DFT results

Q: What does PET-MAD-S 1.6 (machine-learned potential) give for orthorhombic OsPBi (Pmn2$_1$, no. 31) (remark: without LO-TO splitting)?
A: The highest optical phonon frequency at Γ is 464 cm⁻¹.